Calculated properties

Q: What does r²SCAN give for the (310) surface of ZnBe2O3 (Cmc21)?
A: The surface energy γ is 1.37 J/m².

Task: estimate the r²SCAN result for the (102) facet of Ni9SiTe2 (I4/mmm, #139) (spin-unpolarized).
Answer: surface energy γ 0.89 J/m²